We ran rev-vdW-DF2 on tmm adsorbed on Ru(10-15) (tmm: trimethylenemethane) and found that its shortest adsorbate-to-substrate C–Ru bond distance is 2.13 Å and its intramolecular C–C bond length of the adsorbed species is 1.45 Å.
When C2H4 on unpassivated RuAl(110) (associative (non-dissociative) adsorption at 1.00 nm⁻²) is calculated with r2SCAN+rVV10, the shortest C(adsorbate)-Ru(surface) bond length is 2.15 Å, the shortest H(adsorbate)-Ru(surface) bond length is 1.97 Å, the maximum adsorption-induced C–C bond length change is 0.118 Å and the largest C-H bond length change upon adsorption is 0.061 Å.